DFT results

| crystal | system | method | remark | result |
|---|---|---|---|---|
| adsorbate-free wurtzite-structure ZnO(101̄0) | ordered monolayer of the carboxylic acid C13H26O2 (R-COOH → RCOO* + H*, R = dodecyl, H* on a surface anion) | r²SCAN+rVV10 on rev-vdW-DF2 geometries | this kind of calculation missed its lab check | most favourable monolayer density in terms of energy per molecule (of 2.98, 3.98 and 4.47) 2.98 molecules/nm² |
| bare Ta(110) | ordered monolayer of the amine C8H19N (R-NH2 → RNH2*, R = octyl) | BEEF-vdW on rev-vdW-DF2 geometries | this kind of calculation missed its lab check | most favourable monolayer density in terms of energy per molecule (of 3.72, 4.35 and 5.21) 4.35 molecules/nm² |
| bare (110) surface of RuAl | ordered monolayer of the alcohol C18H38O (R-OH → RO* + ½ H2, R = octadecyl) | r²SCAN+rVV10 on rev-vdW-DF2 geometries | this kind of calculation missed its lab check; r2SCAN+rVV10's magnetism here may be an artefact | most favourable monolayer density in terms of energy per molecule (of 3.19, 3.99 and 5.32) 3.99 molecules/nm² |
| bare (101̄0) surface of GaN | ordered monolayer of the thiol C2H6S (R-SH → RS* + H*, R = ethyl, H* on a surface anion) | BEEF-vdW on rev-vdW-DF2 geometries | this kind of calculation missed its lab check | most favourable monolayer density in terms of energy per molecule (of 2.43, 3.04 and 4.06) 3.04 molecules/nm² |
| β-Ga₂O₃, clean (010) surface | ordered monolayer of the sulfonic acid C18H38O3S (R-SO3H → RSO3* + H*, R = octadecyl, H* on a surface anion) | BEEF-vdW on rev-vdW-DF2 geometries | this kind of calculation missed its lab check | most favourable monolayer density in terms of energy per molecule (of 1.46, 2.91 and 4.37) 1.46 molecules/nm² |
| clean (001) surface of monoclinic HfO₂ | ordered monolayer of the phosphonic acid C11H23O3P (R-PO(OH)2 → RPO3H* + H*, R = undec-10-enyl, H* on a surface anion) | rev-vdW-DF2 | this kind of calculation missed its lab check; at one density or more, includes a rearrangement of the surface; at one density or more, protons moved, so the layer isn't quite the equation's product | grafting density σ with the lower energy per molecule (tested at 2.53 and 3.79) 2.53 molecules/nm² |
| Rh(111) (clean surface) | ordered monolayer of the carboxylic acid C12H25NO2 (R-COOH → RCOO* + ½ H2, R = 11-aminoundecyl) | BEEF-vdW on rev-vdW-DF2 geometries | this kind of calculation missed its lab check | most favourable monolayer density in terms of energy per molecule (of 4.02, 4.6 and 5.36) 5.36 molecules/nm² |
| Au(111) (clean surface) | ordered monolayer of the phosphonic acid C11H25O4P (R-PO(OH)2 → RPO3H* + ½ H2, R = 11-hydroxyundecyl) | rev-vdW-DF2 | this kind of calculation missed its lab check; without the herringbone reconstruction | most favourable monolayer density in terms of energy per molecule (of 3.43, 3.92 and 4.58) 4.58 molecules/nm² |